When holes in MgHg4Te5 (space group I-4m2) is calculated with HSE06 with spin–orbit coupling, the maximum power factor divided by relaxation time at 300 K is 4.4 ×10¹⁰ W/(m K² s), the maximum power factor divided by relaxation time at 600 K is 11 ×10¹⁰ W/(m K² s) and the maximum power factor divided by relaxation time at 900 K is 20 ×10¹⁰ W/(m K² s).
When conduction-band electrons in Sr$_{4}$PtO$_{6}$ (space group R$\bar{3}$c) is calculated with HSE06 with spin–orbit coupling, the maximum power factor divided by relaxation time at 300 K is 24 ×10¹⁰ W/(m K² s), the maximum power factor divided by relaxation time at 600 K is 31 ×10¹⁰ W/(m K² s) and the maximum power factor divided by relaxation time at 900 K is 31 ×10¹⁰ W/(m K² s).
We ran r2SCAN with spin–orbit coupling on holes in cubic BAs (space group F$\bar{4}$3m) and found that its maximum power factor divided by relaxation time at 300 K is 8.7 ×10¹⁰ W/(m K² s), its maximum power factor divided by relaxation time at 600 K is 31 ×10¹⁰ W/(m K² s) and its maximum power factor divided by relaxation time at 900 K is 60 ×10¹⁰ W/(m K² s).
When conduction-band electrons in Cs$_{2}$ZrO$_{3}$ (space group Cmcm) is calculated with HSE06 with spin–orbit coupling, the maximum power factor divided by relaxation time at 300 K is 8.2 ×10¹⁰ W/(m K² s), the maximum power factor divided by relaxation time at 600 K is 23 ×10¹⁰ W/(m K² s) and the maximum power factor divided by relaxation time at 900 K is 35 ×10¹⁰ W/(m K² s).
We ran r2SCAN with spin–orbit coupling on holes in Nb2Rh2GaSb (space group I-42d) (remark: The undoped crystal's own electrons and holes change the coefficient by 10 μV/K or more up to 10¹⁸ per cm³ at 600 K and up to 10¹⁹ at 900 K, and the second set's often at heavier doping and lower temperature too. Those values, of which some even have their sign reversed, hang on the gap, and on giving electrons and holes the same relaxation time. HSE06 gives these bands a gap of 0.91 eV) and found that its maximum power factor divided by relaxation time at 300 K with a Seebeck coefficient magnitude of at least 100 μV/K is 6.8 ×10¹⁰ W/(m K² s).
We ran r2SCAN with spin–orbit coupling on conduction-band electrons in CuHg$_{2}$BS$_{4}$ (space group I$\bar{4}$) (remark: The undoped crystal's own electrons and holes change the coefficient by 10 μV/K or more up to 10¹⁸ per cm³ at 600 K and up to 10¹⁹ at 900 K, and the second set's often at heavier doping and lower temperature too. Those values hang on the gap, and on giving electrons and holes the same relaxation time. r2SCAN usually makes a gap too narrow. HSE06 gives these bands a gap of 1.27 eV) and found that its maximum power factor divided by relaxation time at 300 K is 6.6 ×10¹⁰ W/(m K² s), its maximum power factor divided by relaxation time at 600 K is 18 ×10¹⁰ W/(m K² s) and its maximum power factor divided by relaxation time at 900 K is 31 ×10¹⁰ W/(m K² s).
We ran r2SCAN with spin–orbit coupling on conduction-band electrons in spinel AgIn$_{5}$S$_{8}$ (remark: The undoped crystal's own electrons and holes change the coefficient by 10 μV/K or more up to 10¹⁸ per cm³ at 600 K and up to 10¹⁹ at 900 K, and the second set's often at heavier doping and lower temperature too. Those values hang on the gap, and on giving electrons and holes the same relaxation time. r2SCAN usually makes a gap too narrow. HSE06 gives these bands a gap of 0.95 eV) and found that its maximum power factor divided by relaxation time at 300 K is 1.4 ×10¹⁰ W/(m K² s), its maximum power factor divided by relaxation time at 600 K is 3.8 ×10¹⁰ W/(m K² s) and its maximum power factor divided by relaxation time at 900 K is 6.8 ×10¹⁰ W/(m K² s).
We ran HSE06 with spin–orbit coupling on electrons in BOS (space group P1) and found that its maximum power factor divided by relaxation time at 300 K is 84 ×10¹⁰ W/(m K² s), its maximum power factor divided by relaxation time at 600 K is 140 ×10¹⁰ W/(m K² s) and its maximum power factor divided by relaxation time at 900 K is 170 ×10¹⁰ W/(m K² s).
When holes in InAl$_{2}$As$_{3}$ (space group Cc) is calculated with HSE06 with spin–orbit coupling, the maximum power factor divided by relaxation time at 300 K with a Seebeck coefficient magnitude of at least 100 μV/K is 7.4 ×10¹⁰ W/(m K² s) and the maximum power factor divided by relaxation time at 600 K with a Seebeck coefficient magnitude of at least 100 μV/K is 31 ×10¹⁰ W/(m K² s).
When conduction-band electrons in YMgAl (space group P$\bar{6}$2m) is calculated with r2SCAN with spin–orbit coupling (remark: The undoped crystal's own electrons and holes change the coefficient by 10 μV/K or more up to 10²¹ per cm³ at 300 K, up to 10²¹ at 600 K and up to 10²¹ at 900 K, and the second set's often at heavier doping and lower temperature too. Those values hang on the overlap, and on giving electrons and holes the same relaxation time. r2SCAN can close a real gap. HSE06 gives these bands no gap), the maximum power factor divided by relaxation time at 300 K is 4.2 ×10¹⁰ W/(m K² s), the maximum power factor divided by relaxation time at 600 K is 13 ×10¹⁰ W/(m K² s) and the maximum power factor divided by relaxation time at 900 K is 18 ×10¹⁰ W/(m K² s).
When electrons in PtSe (space group P42/mmc) is calculated with r2SCAN with spin–orbit coupling (remark: The undoped crystal's own electrons and holes change the coefficient by 10 μV/K or more up to 10¹⁸ per cm³ at 300 K, up to 10¹⁹ at 600 K and up to 10²⁰ at 900 K, and the second set's often at heavier doping and lower temperature too. Those values, of which some even have their sign reversed, hang on the gap, and on giving electrons and holes the same relaxation time. r2SCAN usually makes a gap too narrow. HSE06 gives these bands a gap of 1.07 eV), the maximum power factor divided by relaxation time at 300 K with a Seebeck coefficient magnitude of at least 100 μV/K is 3.8 ×10¹⁰ W/(m K² s), the maximum power factor divided by relaxation time at 600 K with a Seebeck coefficient magnitude of at least 100 μV/K is 11 ×10¹⁰ W/(m K² s) and the maximum power factor divided by relaxation time at 900 K with a Seebeck coefficient magnitude of at least 100 μV/K is 38 ×10¹⁰ W/(m K² s).
We ran HSE06 with spin–orbit coupling on holes in SrTi(AsO$_{4}$)$_{2}$ (space group C2/m) and found that its maximum power factor divided by relaxation time at 300 K is 14 ×10¹⁰ W/(m K² s), its maximum power factor divided by relaxation time at 600 K is 25 ×10¹⁰ W/(m K² s) and its maximum power factor divided by relaxation time at 900 K is 32 ×10¹⁰ W/(m K² s).
We ran HSE06 with spin–orbit coupling on holes in Mg$_{4}$ZrN$_{4}$ (space group P$\bar{1}$) and found that its maximum power factor divided by relaxation time at 300 K is 9.6 ×10¹⁰ W/(m K² s), its maximum power factor divided by relaxation time at 600 K is 15 ×10¹⁰ W/(m K² s) and its maximum power factor divided by relaxation time at 900 K is 18 ×10¹⁰ W/(m K² s).
We ran HSE06 with spin–orbit coupling on conduction-band electrons in CdS (space group R3m) and found that its maximum power factor divided by relaxation time at 300 K is 1.7 ×10¹⁰ W/(m K² s), its maximum power factor divided by relaxation time at 600 K is 4.6 ×10¹⁰ W/(m K² s) and its maximum power factor divided by relaxation time at 900 K is 8.3 ×10¹⁰ W/(m K² s).
When conduction-band electrons in CuAsO$_{3}$ (space group R$\bar{3}$) is calculated with HSE06 with spin–orbit coupling, the maximum power factor divided by relaxation time at 300 K is 2.1 ×10¹⁰ W/(m K² s), the maximum power factor divided by relaxation time at 600 K is 5.6 ×10¹⁰ W/(m K² s) and the maximum power factor divided by relaxation time at 900 K is 10 ×10¹⁰ W/(m K² s).
We ran HSE06 with spin–orbit coupling on conduction-band electrons in MgCd$_{4}$Se$_{5}$ (space group R3m) and found that its maximum power factor divided by relaxation time at 300 K is 1.5 ×10¹⁰ W/(m K² s), its maximum power factor divided by relaxation time at 600 K is 3.9 ×10¹⁰ W/(m K² s) and its maximum power factor divided by relaxation time at 900 K is 6.9 ×10¹⁰ W/(m K² s).